Computed values

Within r²SCAN+rVV10, an O atom (bonded to C and Si, and to Mo of the surface; one of 2 alike) of intact adsorbed Si(OEt)4 on Mo(110) slab with a p(2×1) array of O adatoms in threefold-coordinated hollows (½ monolayer) (adsorption density 0.89 nm⁻²) (remark: at best metastable, as a reacted form is lower) is found to have a bond length d(O-C) of 1.47 angstrom, a bond length d(O-Si) of 1.67 angstrom, an O–Mo bond length to the surface of 2.57 angstrom and a vertical distance above the highest heavy atom of the adsorbate-free surface of 1.3 angstrom.
Within DFT-r2SCAN, a substitutional boron impurity adjacent to a substitutional oxygen impurity (B(C)–O(C)) in C [Fd-3m] (charge state -2, C1 symmetry) is found to have an O–C bond length at the defect of 1.344 angstrom, a B–O bond length at the defect of 1.445 angstrom and a total spin magnetic moment of 1 μ_B.
Within DFT-r2SCAN, silicon-site aluminum adjacent to oxygen in an interstitial position (Al(Si)–O(i)) in 4H-CSi (4H host, defect with charge 0 and Cs point-group symmetry) is found to have an O–C bond length at the defect of 1.376 angstrom and a total spin magnetic moment of 1 μ_B.